Relaxed structures from a DFT study of these cases:
- atomic S on the Si-terminated TaSi2(10-12) surface; 1.0 S atoms/nm²
- subsurface interstitial S under the Si-terminated TaSi2(10-12) surface; 1.0 S atoms/nm²
- inward diffusion of S at the Si-terminated TaSi2(10-12) surface; 1.0 S atoms/nm²
- outward diffusion of S at the Si-terminated TaSi2(10-12) surface; 1.0 S atoms/nm²
- the transition state for diffusion of S into the Si-terminated TaSi2(10-12) surface; 1.0 S atoms/nm²

They can include metastable forms, forms that only their symmetry keeps from distorting, and reference structures, such as a clean host or a free molecule. Many lattices were held, and may come from another functional. Learned potentials proposed many of the starting structures, and made any amorphous part.

A slab (1 S, 52 Si and 24 Ta atoms), relaxed in rev-vdW-DF2 with the first 24 atoms held:
77
Lattice="9.6002 0 0 0 10.607 0 0 0 23.9" pbc="T T F"
Si 1.147 6.573 5.538
Si 5.947 6.573 5.538
Si 3.547 10.157 5.5
Si 8.347 10.157 5.5
Si 2.4 2.47 5.988
Si 7.2 2.47 5.988
Si 3.654 5.536 6.361
Si 8.454 5.536 6.361
Ta 1.2 9.047 6.38
Ta 6 9.047 6.38
Ta 0 1.433 6.81
Ta 4.8 1.433 6.81
Ta 1.2 4.425 7.24
Ta 6 4.425 7.24
Si 3.654 7.937 7.259
Si 8.454 7.937 7.259
Si 2.4 0.395 7.632
Si 7.2 0.395 7.632
Si 3.547 3.315 8.12
Si 8.347 3.315 8.12
Si 1.147 6.899 8.082
Si 5.947 6.899 8.082
Si 0 9.819 8.569
Si 4.8 9.819 8.569
Si 1.256 2.266 8.93
Si 6.05 2.264 8.926
Ta 3.584 5.79 8.979
Ta 8.388 5.789 8.974
Ta 2.391 8.768 9.408
Ta 7.193 8.77 9.41
Ta 3.598 1.165 9.823
Ta 8.394 1.158 9.849
Si 1.24 4.673 9.825
Si 6.042 4.674 9.826
Si 4.79 7.751 10.211
Si 9.592 7.751 10.225
Si 1.14 0.05 10.699
Si 5.938 0.051 10.719
Si 8.345 3.645 10.694
Si 3.548 3.656 10.688
Si 2.366 6.578 11.152
Si 7.184 6.566 11.152
Ta 6.007 2.54 11.545
Ta 1.202 2.537 11.554
Si 3.643 9.638 11.551
Si 8.439 9.624 11.566
Ta 9.598 5.542 11.975
Ta 4.798 5.569 11.97
Si 3.678 1.432 12.417
Ta 1.174 8.527 12.434
Ta 5.976 8.517 12.394
Si 8.45 1.429 12.477
Si 2.377 4.527 12.782
Si 7.175 4.524 12.777
Si 1.136 0.397 13.247
Si 5.945 0.36 13.343
Si 3.52 7.424 13.261
Si 8.324 7.402 13.29
Si 0.009 3.278 13.801
Si 4.802 3.304 13.79
Ta 3.575 9.879 14.129
Ta 8.365 9.872 14.165
Si 1.174 6.394 14.291
Si 5.983 6.416 14.3
Ta 2.426 2.324 14.462
Ta 7.157 2.325 14.527
Ta 8.392 5.235 14.917
Ta 3.584 5.259 14.92
Si 5.962 8.824 15.021
Si 1.185 8.916 15.112
Si 4.821 1.318 15.332
Si 0.781 0.713 15.615
Si 1.172 4.333 15.72
Si 5.946 4.361 15.721
Si 3.719 7.703 15.67
Si 8.681 7.659 15.71
S 8.24 0.815 16.197

A slab (1 S, 52 Si and 24 Ta atoms), relaxed in rev-vdW-DF2 with the first 24 atoms held:
77
Lattice="9.6002 0 0 0 10.607 0 0 0 23.9" pbc="T T F"
Si 1.147 6.573 5.538
Si 5.947 6.573 5.538
Si 3.547 10.157 5.5
Si 8.347 10.157 5.5
Si 2.4 2.47 5.988
Si 7.2 2.47 5.988
Si 3.654 5.536 6.361
Si 8.454 5.536 6.361
Ta 1.2 9.047 6.38
Ta 6 9.047 6.38
Ta 0 1.433 6.81
Ta 4.8 1.433 6.81
Ta 1.2 4.425 7.24
Ta 6 4.425 7.24
Si 3.654 7.937 7.259
Si 8.454 7.937 7.259
Si 2.4 0.395 7.632
Si 7.2 0.395 7.632
Si 3.547 3.315 8.12
Si 8.347 3.315 8.12
Si 1.147 6.899 8.082
Si 5.947 6.899 8.082
Si 0 9.819 8.569
Si 4.8 9.819 8.569
Si 1.258 2.267 8.92
Si 6.058 2.264 8.936
Ta 3.583 5.79 8.976
Ta 8.382 5.784 8.979
Ta 2.392 8.763 9.409
Ta 7.189 8.771 9.419
Ta 8.393 1.165 9.849
Si 1.232 4.678 9.816
Si 6.042 4.671 9.831
Ta 3.595 1.171 9.876
Si 4.806 7.732 10.211
Si 9.589 7.751 10.21
Si 3.545 3.695 10.649
Si 1.129 0.048 10.667
Si 5.956 0.057 10.72
Si 8.325 3.644 10.682
Si 2.378 6.568 11.144
Si 7.181 6.581 11.151
Si 3.675 9.535 11.53
Ta 1.241 2.522 11.561
Ta 5.961 2.531 11.585
Si 8.452 9.625 11.563
Ta 4.796 5.554 11.988
Ta 9.588 5.56 11.953
S 3.716 1.429 12.42
Ta 1.207 8.528 12.389
Ta 5.988 8.523 12.407
Si 8.431 1.418 12.471
Si 7.17 4.53 12.775
Si 2.389 4.559 12.77
Si 1.072 0.372 13.199
Si 3.551 7.445 13.269
Si 8.34 7.424 13.285
Si 6.059 0.295 13.489
Si 9.569 3.355 13.611
Si 4.836 3.358 13.911
Ta 3.561 9.941 14.106
Si 1.181 6.366 14.221
Ta 8.455 9.854 14.165
Si 6.027 6.46 14.293
Ta 2.417 2.271 14.409
Ta 7.167 2.39 14.486
Ta 8.423 5.243 14.91
Ta 3.614 5.319 14.914
Si 1.277 8.686 15.049
Si 6.025 8.87 15.081
Si 4.871 1.332 15.383
Si 1.038 0.398 15.598
Si 8.705 7.649 15.716
Si 3.784 7.764 15.693
Si 9.454 2.498 15.849
Si 1.324 4.394 15.754
Si 5.971 4.468 15.775

A slab (1 S, 52 Si and 24 Ta atoms), relaxed in rev-vdW-DF2 with the first 24 atoms held:
77
Lattice="9.6002 0 0 0 10.607 0 0 0 23.9" pbc="T T F"
Si 1.147 6.573 5.538
Si 5.947 6.573 5.538
Si 3.547 10.157 5.5
Si 8.347 10.157 5.5
Si 2.4 2.47 5.988
Si 7.2 2.47 5.988
Si 3.654 5.536 6.361
Si 8.454 5.536 6.361
Ta 1.2 9.047 6.38
Ta 6 9.047 6.38
Ta 0 1.433 6.81
Ta 4.8 1.433 6.81
Ta 1.2 4.425 7.24
Ta 6 4.425 7.24
Si 3.654 7.937 7.259
Si 8.454 7.937 7.259
Si 2.4 0.395 7.632
Si 7.2 0.395 7.632
Si 3.547 3.315 8.12
Si 8.347 3.315 8.12
Si 1.147 6.899 8.082
Si 5.947 6.899 8.082
Si 0 9.819 8.569
Si 4.8 9.819 8.569
Si 1.258 2.264 8.93
Si 6.058 2.267 8.922
Ta 3.589 5.79 8.979
Ta 8.388 5.786 8.983
Ta 2.392 8.77 9.418
Ta 7.192 8.768 9.414
Ta 3.596 1.165 9.848
Ta 8.395 1.155 9.828
Si 1.247 4.675 9.822
Si 6.027 4.677 9.824
Si 4.794 7.762 10.224
Si 9.588 7.763 10.206
Si 5.943 0.045 10.678
Si 1.137 0.062 10.726
Si 8.37 3.635 10.659
Si 3.545 3.657 10.694
Si 2.372 6.578 11.139
Si 7.179 6.572 11.14
Ta 1.202 2.547 11.564
Ta 6.007 2.52 11.558
Si 3.651 9.633 11.56
Si 8.446 9.642 11.563
Ta 4.797 5.579 12.008
Ta 9.591 5.557 11.973
Si 8.484 1.429 12.42
Ta 1.181 8.527 12.399
Si 3.634 1.429 12.469
Ta 5.978 8.49 12.452
Si 7.246 4.455 12.72
Si 2.361 4.53 12.785
Si 5.904 0.381 13.178
Si 8.412 7.475 13.237
Si 3.461 7.457 13.271
Si 1.172 0.357 13.384
Si 4.791 3.313 13.706
Si 9.574 3.283 13.834
S 5.964 6.307 14.13
Ta 3.626 9.882 14.151
Ta 8.303 9.912 14.17
Si 1.182 6.449 14.298
Ta 7.203 2.271 14.498
Ta 2.365 2.388 14.492
Ta 3.646 5.291 14.874
Ta 8.348 5.287 14.882
Si 1.161 8.904 15.061
Si 5.967 8.616 15.201
Si 0.092 1.31 15.392
Si 5.922 0.305 15.578
Si 1.131 4.433 15.711
Si 3.693 7.725 15.728
Si 8.549 7.71 15.709
Si 6.002 4.257 15.843
Si 4.627 2.239 15.909

A slab (1 S, 52 Si and 24 Ta atoms), relaxed in rev-vdW-DF2 with the first 24 atoms held:
77
Lattice="9.6002 0 0 0 10.607 0 0 0 23.9" pbc="T T F"
Si 1.147 6.573 5.538
Si 5.947 6.573 5.538
Si 3.547 10.157 5.5
Si 8.347 10.157 5.5
Si 2.4 2.47 5.988
Si 7.2 2.47 5.988
Si 3.654 5.536 6.361
Si 8.454 5.536 6.361
Ta 1.2 9.047 6.38
Ta 6 9.047 6.38
Ta 0 1.433 6.81
Ta 4.8 1.433 6.81
Ta 1.2 4.425 7.24
Ta 6 4.425 7.24
Si 3.654 7.937 7.259
Si 8.454 7.937 7.259
Si 2.4 0.395 7.632
Si 7.2 0.395 7.632
Si 3.547 3.315 8.12
Si 8.347 3.315 8.12
Si 1.147 6.899 8.082
Si 5.947 6.899 8.082
Si 0 9.819 8.569
Si 4.8 9.819 8.569
Si 6.058 2.277 8.93
Si 1.263 2.367 8.897
Ta 8.357 5.756 8.946
Ta 3.585 5.788 8.991
Ta 7.219 8.761 9.427
Ta 2.378 8.764 9.468
Ta 3.622 1.18 9.828
Ta 8.384 1.189 9.826
Si 1.243 4.682 9.85
Si 6.041 4.678 9.836
Si 0 7.615 10.204
Si 4.802 7.751 10.234
Si 1.207 0.36 10.42
Si 5.948 0.086 10.708
Si 3.551 3.662 10.693
Si 8.349 3.672 10.71
Si 2.342 6.588 11.21
Si 7.218 6.559 11.184
Ta 1.212 2.576 11.623
Ta 6.011 2.562 11.571
S 1.015 9.145 11.57
Si 3.79 9.718 11.576
Si 8.297 9.732 11.57
Ta 0.02 5.564 12.041
Ta 4.81 5.566 11.982
Ta 6.021 8.512 12.44
Si 8.516 1.44 12.464
Si 3.657 1.491 12.451
Si 2.409 4.534 12.817
Si 7.18 4.52 12.822
Si 3.655 7.466 13.227
Si 5.955 0.395 13.362
Si 8.33 7.396 13.403
Si 1.105 0.391 13.619
Si 0.014 3.329 13.845
Si 4.791 3.3 13.816
Ta 1.31 8.407 13.825
Ta 8.333 9.904 14.19
Ta 3.603 9.978 14.18
Si 5.98 6.439 14.333
Ta 7.194 2.329 14.514
Si 1.077 6.046 14.532
Ta 2.429 2.329 14.554
Ta 8.308 5.185 15.034
Ta 3.569 5.283 14.95
Si 5.994 8.864 15.108
Si 4.896 1.329 15.412
Si 9.519 1.31 15.554
Si 3.747 7.745 15.676
Si 5.9 4.337 15.761
Si 9.004 7.69 15.774
Si 1.082 4.128 15.946
Si 0.809 9.667 16.107

A slab (1 S, 52 Si and 24 Ta atoms), relaxed in rev-vdW-DF2 with the first 24 atoms held:
77
Lattice="9.6002 0 0 0 10.607 0 0 0 23.9" pbc="T T F"
Si 1.147 6.573 5.538
Si 5.947 6.573 5.538
Si 3.547 10.157 5.5
Si 8.347 10.157 5.5
Si 2.4 2.47 5.988
Si 7.2 2.47 5.988
Si 3.654 5.536 6.361
Si 8.454 5.536 6.361
Ta 1.2 9.047 6.38
Ta 6 9.047 6.38
Ta 0 1.433 6.81
Ta 4.8 1.433 6.81
Ta 1.2 4.425 7.24
Ta 6 4.425 7.24
Si 3.654 7.937 7.259
Si 8.454 7.937 7.259
Si 2.4 0.395 7.632
Si 7.2 0.395 7.632
Si 3.547 3.315 8.12
Si 8.347 3.315 8.12
Si 1.147 6.899 8.082
Si 5.947 6.899 8.082
Si 0 9.819 8.569
Si 4.8 9.819 8.569
Si 1.256 2.262 8.927
Si 6.05 2.262 8.941
Ta 3.586 5.786 8.984
Ta 8.392 5.785 8.99
Ta 2.387 8.773 9.417
Ta 7.188 8.785 9.404
Ta 8.395 1.149 9.828
Si 1.254 4.684 9.826
Si 6.032 4.683 9.811
Ta 3.59 1.166 9.855
Si 4.781 7.763 10.212
Si 9.587 7.765 10.207
Si 8.407 3.617 10.596
Si 1.131 0.058 10.728
Si 5.938 0.074 10.686
Si 3.541 3.655 10.699
Si 7.163 6.635 11.099
Si 2.38 6.578 11.156
Ta 1.197 2.544 11.56
Ta 6.045 2.585 11.613
Si 3.635 9.627 11.565
Si 8.447 9.635 11.565
Ta 9.546 5.548 11.972
Ta 4.81 5.556 11.986
Si 8.481 1.415 12.437
Ta 1.177 8.512 12.4
Ta 5.965 8.513 12.415
Si 3.629 1.413 12.475
S 7.192 4.596 12.699
Si 2.347 4.533 12.782
Si 5.907 0.383 13.204
Si 8.336 7.463 13.24
Si 3.505 7.42 13.297
Si 1.177 0.338 13.396
Si 4.729 3.324 13.694
Si 9.579 3.23 13.836
Ta 3.617 9.854 14.158
Ta 8.322 9.899 14.172
Si 5.912 6.431 14.349
Si 1.173 6.46 14.294
Ta 7.179 2.272 14.502
Ta 2.347 2.37 14.497
Ta 8.35 5.258 14.793
Ta 3.569 5.266 14.917
Si 6.015 8.707 15.078
Si 1.172 8.916 15.061
Si 0.076 1.277 15.391
Si 5.798 0.391 15.607
Si 1.114 4.432 15.704
Si 3.845 7.665 15.744
Si 8.596 7.676 15.671
Si 6.046 4.37 15.755
Si 4.576 2.447 15.939

A slab (1 S, 52 Si and 24 Ta atoms), relaxed in rev-vdW-DF2 with the first 24 atoms held:
77
Lattice="9.6002 0 0 0 10.607 0 0 0 23.9" pbc="T T F"
Si 1.147 6.573 5.538
Si 5.947 6.573 5.538
Si 3.547 10.157 5.5
Si 8.347 10.157 5.5
Si 2.4 2.47 5.988
Si 7.2 2.47 5.988
Si 3.654 5.536 6.361
Si 8.454 5.536 6.361
Ta 1.2 9.047 6.38
Ta 6 9.047 6.38
Ta 0 1.433 6.81
Ta 4.8 1.433 6.81
Ta 1.2 4.425 7.24
Ta 6 4.425 7.24
Si 3.654 7.937 7.259
Si 8.454 7.937 7.259
Si 2.4 0.395 7.632
Si 7.2 0.395 7.632
Si 3.547 3.315 8.12
Si 8.347 3.315 8.12
Si 1.147 6.899 8.082
Si 5.947 6.899 8.082
Si 0 9.819 8.569
Si 4.8 9.819 8.569
Ta 3.623 5.755 8.934
Si 1.254 2.216 8.956
Si 6.058 2.262 8.955
Ta 8.361 5.745 8.977
Ta 2.395 8.815 9.334
Ta 7.159 8.793 9.473
Si 1.118 4.595 9.785
Ta 3.575 1.14 9.865
Ta 8.385 1.161 9.865
Si 6.036 4.685 9.859
Si 9.434 7.777 9.96
Si 4.74 7.737 10.261
Si 3.623 3.587 10.73
Si 8.338 3.667 10.748
Si 1.09 0.063 10.778
Si 5.914 0.076 10.774
Si 2.54 5.882 11.169
Si 7.189 6.599 11.194
S 1.535 7.71 11.297
Ta 1.196 2.543 11.604
Ta 5.991 2.567 11.612
Si 3.685 9.696 11.612
Si 8.457 9.654 11.665
Ta 0.026 5.608 12.019
Ta 4.827 5.582 12.09
Si 3.662 1.455 12.516
Si 8.432 1.474 12.489
Ta 5.945 8.522 12.474
Si 7.198 4.522 12.865
Si 2.374 4.413 13.006
Ta 1.008 8.634 13.324
Si 5.922 0.39 13.402
Si 1.068 0.538 13.43
Si 8.191 7.407 13.414
Si 3.486 7.411 13.51
Si 4.81 3.273 13.915
Si 9.591 3.327 13.868
Ta 3.505 9.923 14.227
Ta 8.306 9.979 14.251
Si 1.252 6.296 14.426
Si 5.973 6.452 14.398
Ta 2.415 2.292 14.631
Ta 7.196 2.328 14.577
Ta 8.408 5.277 15.004
Ta 3.633 5.232 15.067
Si 5.995 8.988 15.161
Si 4.892 1.283 15.471
Si 9.552 1.388 15.544
Si 9.248 7.806 15.644
Si 1.194 9.827 15.73
Si 6.019 4.393 15.807
Si 1.144 4.284 15.865
Si 4.052 7.69 15.852

A slab (1 S, 52 Si and 24 Ta atoms), relaxed in rev-vdW-DF2 with the first 24 atoms held:
77
Lattice="9.6002 0 0 0 10.607 0 0 0 23.9" pbc="T T F"
Si 1.147 6.573 5.538
Si 5.947 6.573 5.538
Si 3.547 10.157 5.5
Si 8.347 10.157 5.5
Si 2.4 2.47 5.988
Si 7.2 2.47 5.988
Si 3.654 5.536 6.361
Si 8.454 5.536 6.361
Ta 1.2 9.047 6.38
Ta 6 9.047 6.38
Ta 0 1.433 6.81
Ta 4.8 1.433 6.81
Ta 1.2 4.425 7.24
Ta 6 4.425 7.24
Si 3.654 7.937 7.259
Si 8.454 7.937 7.259
Si 2.4 0.395 7.632
Si 7.2 0.395 7.632
Si 3.547 3.315 8.12
Si 8.347 3.315 8.12
Si 1.147 6.899 8.082
Si 5.947 6.899 8.082
Si 0 9.819 8.569
Si 4.8 9.819 8.569
Si 1.245 2.258 8.939
Si 6.061 2.268 8.919
Ta 3.588 5.785 8.989
Ta 8.389 5.789 8.986
Ta 2.383 8.785 9.412
Ta 7.194 8.767 9.416
Ta 3.593 1.153 9.844
Ta 8.392 1.163 9.834
Si 1.235 4.683 9.821
Si 6.053 4.689 9.822
Si 4.789 7.758 10.212
Si 9.583 7.766 10.217
Si 3.59 3.621 10.585
Si 1.13 0.075 10.744
Si 5.943 0.057 10.672
Si 8.358 3.658 10.69
Si 2.365 6.647 11.103
Si 7.178 6.568 11.161
Ta 6.015 2.535 11.558
Ta 1.222 2.584 11.598
Si 3.641 9.624 11.565
Si 8.446 9.641 11.579
Ta 4.743 5.549 11.965
Ta 0.016 5.552 12.007
Si 8.47 1.435 12.429
Ta 1.166 8.52 12.418
Ta 5.978 8.515 12.399
Si 3.658 1.395 12.472
S 2.358 4.531 12.749
Si 7.188 4.539 12.768
Si 5.915 0.385 13.189
Si 3.511 7.444 13.279
Si 8.33 7.447 13.269
Si 1.188 0.353 13.382
Si 4.821 3.31 13.687
Si 9.519 3.265 13.864
Si 5.959 6.349 14.215
Ta 3.627 9.86 14.159
Ta 8.338 9.917 14.191
Ta 2.346 2.409 14.437
Ta 7.176 2.281 14.51
Si 1.146 6.576 14.452
Ta 3.567 5.254 14.81
Ta 8.376 5.3 14.915
Si 6.03 8.645 15.05
Si 1.186 8.969 15.09
Si 0.116 1.287 15.394
Si 5.84 0.335 15.584
Si 1.125 4.429 15.71
Si 3.894 7.623 15.72
Si 8.574 7.725 15.713
Si 6.015 4.379 15.758
Si 4.585 2.356 15.897

A slab (1 S, 52 Si and 24 Ta atoms), relaxed in rev-vdW-DF2 with the first 24 atoms held:
77
Lattice="9.6002 0 0 0 10.607 0 0 0 23.9" pbc="T T F"
Si 1.147 6.573 5.538
Si 5.947 6.573 5.538
Si 3.547 10.157 5.5
Si 8.347 10.157 5.5
Si 2.4 2.47 5.988
Si 7.2 2.47 5.988
Si 3.654 5.536 6.361
Si 8.454 5.536 6.361
Ta 1.2 9.047 6.38
Ta 6 9.047 6.38
Ta 0 1.433 6.81
Ta 4.8 1.433 6.81
Ta 1.2 4.425 7.24
Ta 6 4.425 7.24
Si 3.654 7.937 7.259
Si 8.454 7.937 7.259
Si 2.4 0.395 7.632
Si 7.2 0.395 7.632
Si 3.547 3.315 8.12
Si 8.347 3.315 8.12
Si 1.147 6.899 8.082
Si 5.947 6.899 8.082
Si 0 9.819 8.569
Si 4.8 9.819 8.569
Si 1.256 2.266 8.926
Si 6.052 2.264 8.928
Ta 3.59 5.785 8.975
Ta 8.387 5.786 8.981
Ta 2.389 8.77 9.41
Ta 7.19 8.766 9.412
Ta 3.596 1.164 9.826
Ta 8.394 1.163 9.832
Si 1.246 4.672 9.826
Si 6.04 4.669 9.831
Si 4.794 7.745 10.221
Si 9.592 7.748 10.216
Si 1.131 0.057 10.71
Si 5.935 0.055 10.716
Si 8.347 3.65 10.698
Si 3.553 3.651 10.694
Si 2.387 6.568 11.151
Si 7.179 6.561 11.162
Ta 1.195 2.538 11.549
Si 3.653 9.636 11.544
Ta 6.002 2.538 11.552
Si 8.449 9.639 11.55
Ta 4.81 5.547 11.999
Ta 0.007 5.559 11.966
Si 3.661 1.431 12.426
Si 8.449 1.442 12.436
Ta 1.18 8.521 12.401
Ta 5.98 8.524 12.412
Si 2.379 4.511 12.779
Si 7.194 4.501 12.822
Si 1.168 0.363 13.316
Si 5.948 0.367 13.325
Si 3.524 7.417 13.27
Si 8.326 7.419 13.284
Si 4.804 3.246 13.815
Si 0.007 3.264 13.791
Ta 3.564 9.874 14.12
Ta 8.36 9.878 14.126
Si 6.002 6.443 14.283
Si 1.174 6.461 14.294
Ta 2.401 2.297 14.502
Ta 7.201 2.27 14.568
Ta 3.575 5.271 14.91
Ta 8.436 5.257 14.947
Si 1.191 8.939 15.044
Si 5.99 8.915 15.066
Si 0.097 1.205 15.342
Si 4.856 1.2 15.361
Si 1.228 4.368 15.661
Si 5.841 4.422 15.727
Si 3.88 7.7 15.678
Si 8.706 7.689 15.689
S 7.56 3.645 16.724

A slab (1 S, 52 Si and 24 Ta atoms), relaxed in rev-vdW-DF2 with the first 24 atoms held:
77
Lattice="9.6002 0 0 0 10.607 0 0 0 23.9" pbc="T T F"
Si 1.147 6.573 5.538
Si 5.947 6.573 5.538
Si 3.547 10.157 5.5
Si 8.347 10.157 5.5
Si 2.4 2.47 5.988
Si 7.2 2.47 5.988
Si 3.654 5.536 6.361
Si 8.454 5.536 6.361
Ta 1.2 9.047 6.38
Ta 6 9.047 6.38
Ta 0 1.433 6.81
Ta 4.8 1.433 6.81
Ta 1.2 4.425 7.24
Ta 6 4.425 7.24
Si 3.654 7.937 7.259
Si 8.454 7.937 7.259
Si 2.4 0.395 7.632
Si 7.2 0.395 7.632
Si 3.547 3.315 8.12
Si 8.347 3.315 8.12
Si 1.147 6.899 8.082
Si 5.947 6.899 8.082
Si 0 9.819 8.569
Si 4.8 9.819 8.569
Si 1.26 2.263 8.934
Si 6.058 2.265 8.922
Ta 3.589 5.792 8.982
Ta 8.392 5.786 8.98
Ta 2.393 8.764 9.421
Ta 7.186 8.773 9.414
Ta 3.597 1.164 9.833
Ta 8.392 1.154 9.828
Si 1.247 4.674 9.823
Si 6.031 4.674 9.827
Si 4.796 7.765 10.233
Si 9.593 7.763 10.215
Si 1.143 0.065 10.719
Si 5.938 0.055 10.704
Si 8.372 3.633 10.657
Si 3.544 3.658 10.696
Si 2.376 6.574 11.148
Si 7.182 6.579 11.122
Ta 5.996 2.539 11.549
Ta 1.204 2.55 11.567
Si 3.649 9.645 11.565
Si 8.45 9.651 11.551
Ta 4.802 5.565 12.024
Ta 9.59 5.56 11.968
Si 3.656 1.446 12.437
Si 8.48 1.44 12.43
Ta 1.179 8.522 12.418
Ta 5.989 8.516 12.449
Si 7.275 4.406 12.741
Si 2.365 4.521 12.803
Si 8.387 7.46 13.243
Si 1.161 0.385 13.315
Si 5.96 0.416 13.262
Si 3.485 7.441 13.267
Si 4.787 3.309 13.786
Si 9.593 3.284 13.849
S 6.122 6.46 13.954
Ta 8.346 9.881 14.14
Ta 3.584 9.871 14.167
Si 1.172 6.433 14.283
Ta 2.388 2.32 14.495
Ta 7.189 2.294 14.516
Ta 8.342 5.294 14.911
Ta 3.579 5.259 14.952
Si 1.173 9.048 15.086
Si 5.958 9.302 15.166
Si 0.084 1.25 15.374
Si 4.851 1.269 15.351
Si 1.148 4.389 15.72
Si 3.476 7.714 15.712
Si 8.87 7.696 15.677
Si 5.884 4.085 15.866
Si 5.898 6.561 16.169

A slab (1 S, 52 Si and 24 Ta atoms), relaxed in rev-vdW-DF2 with the first 24 atoms held:
77
Lattice="9.6002 0 0 0 10.607 0 0 0 23.9" pbc="T T F"
Si 1.147 6.573 5.538
Si 5.947 6.573 5.538
Si 3.547 10.157 5.5
Si 8.347 10.157 5.5
Si 2.4 2.47 5.988
Si 7.2 2.47 5.988
Si 3.654 5.536 6.361
Si 8.454 5.536 6.361
Ta 1.2 9.047 6.38
Ta 6 9.047 6.38
Ta 0 1.433 6.81
Ta 4.8 1.433 6.81
Ta 1.2 4.425 7.24
Ta 6 4.425 7.24
Si 3.654 7.937 7.259
Si 8.454 7.937 7.259
Si 2.4 0.395 7.632
Si 7.2 0.395 7.632
Si 3.547 3.315 8.12
Si 8.347 3.315 8.12
Si 1.147 6.899 8.082
Si 5.947 6.899 8.082
Si 0 9.819 8.569
Si 4.8 9.819 8.569
Si 1.263 2.279 8.914
Si 6.059 2.266 8.931
Ta 3.576 5.789 8.972
Ta 8.388 5.798 8.988
Ta 2.39 8.758 9.392
Ta 7.188 8.762 9.442
Ta 3.603 1.156 9.807
Ta 8.396 1.16 9.811
Si 1.236 4.714 9.82
Si 6.047 4.676 9.848
Si 4.84 7.67 10.228
Si 0.017 7.754 10.256
Si 3.55 3.716 10.641
Si 1.137 0.076 10.656
Si 8.347 3.658 10.687
Si 5.927 0.054 10.818
Si 2.406 6.584 11.201
Si 7.208 6.568 11.198
Si 3.731 9.498 11.437
Ta 1.18 2.572 11.522
Ta 6.003 2.557 11.557
Si 8.442 9.63 11.554
Ta 0.028 5.538 12.004
Ta 4.811 5.577 12.046
Si 3.628 1.76 12.263
Si 8.293 1.449 12.38
Ta 1.221 8.575 12.442
Ta 5.984 8.485 12.493
Si 2.41 4.524 12.793
Si 7.215 4.503 12.813
Si 0.792 0.59 13.175
Si 8.396 7.367 13.334
S 2.895 10.474 13.429
Si 3.596 7.5 13.49
Si 0.038 3.242 13.819
Si 6.033 0.112 13.878
Si 4.89 3.161 13.882
Ta 8.502 9.807 14.127
Si 6.044 6.307 14.345
Si 1.254 6.36 14.361
Ta 2.426 2.209 14.471
Ta 7.277 2.276 14.545
Ta 3.648 5.096 14.935
Ta 8.452 5.176 14.95
Si 1.213 8.734 15.215
Si 6.293 8.588 15.264
Ta 3.95 9.664 15.299
Si 0.104 1.269 15.435
Si 4.968 1.386 15.677
Si 1.212 4.246 15.731
Si 6.054 4.256 15.785
Si 8.665 7.619 15.776
Si 3.85 7.297 16.057

A slab (1 S, 52 Si and 24 Ta atoms), relaxed in rev-vdW-DF2 with the first 24 atoms held:
77
Lattice="9.6002 0 0 0 10.607 0 0 0 23.9" pbc="T T F"
Si 1.147 6.573 5.538
Si 5.947 6.573 5.538
Si 3.547 10.157 5.5
Si 8.347 10.157 5.5
Si 2.4 2.47 5.988
Si 7.2 2.47 5.988
Si 3.654 5.536 6.361
Si 8.454 5.536 6.361
Ta 1.2 9.047 6.38
Ta 6 9.047 6.38
Ta 0 1.433 6.81
Ta 4.8 1.433 6.81
Ta 1.2 4.425 7.24
Ta 6 4.425 7.24
Si 3.654 7.937 7.259
Si 8.454 7.937 7.259
Si 2.4 0.395 7.632
Si 7.2 0.395 7.632
Si 3.547 3.315 8.12
Si 8.347 3.315 8.12
Si 1.147 6.899 8.082
Si 5.947 6.899 8.082
Si 0 9.819 8.569
Si 4.8 9.819 8.569
Si 6.076 2.29 8.913
Si 1.279 2.399 8.862
Ta 3.555 5.791 8.996
Ta 8.371 5.793 9.008
Ta 7.196 8.737 9.43
Ta 2.399 8.769 9.473
Ta 3.666 1.202 9.768
Si 6.014 4.672 9.833
Ta 8.421 1.156 9.865
Si 1.202 4.702 9.862
Si 4.792 7.688 10.239
Si 1.245 0.381 10.27
Si 9.593 7.72 10.328
Si 6.095 0.123 10.653
Si 8.296 3.635 10.708
Si 3.503 3.652 10.683
Si 7.118 6.529 11.169
Si 2.297 6.556 11.217
Si 4.03 9.769 11.364
Ta 5.979 2.527 11.572
Ta 1.15 2.588 11.551
Si 8.364 9.518 11.655
S 1.886 9.695 11.89
Ta 4.732 5.503 11.99
Ta 9.52 5.495 12.041
Si 3.593 1.497 12.387
Si 8.504 1.32 12.509
Ta 5.894 8.465 12.49
Si 2.366 4.426 12.835
Si 7.104 4.449 12.843
Ta 0.753 8.106 13.015
Si 5.884 0.365 13.254
Si 7.963 7.216 13.441
Si 3.397 7.271 13.388
Si 4.723 3.188 13.837
Si 9.55 3.197 13.796
Ta 3.422 9.812 14.001
Ta 8.158 9.756 14.206
Si 5.859 6.248 14.287
Si 1.179 6.043 14.443
Ta 2.313 2.156 14.49
Ta 7.116 2.235 14.51
Si 0.977 10.542 14.453
Ta 3.533 5.116 14.995
Ta 8.332 5.123 14.992
Si 5.758 9.138 15.208
Si 4.791 1.113 15.357
Si 1.649 8.482 15.642
Si 9.416 1.589 15.661
Si 8.984 7.629 15.693
Si 5.927 4.285 15.799
Si 4.061 7.571 15.793
Si 1.097 4.062 15.883
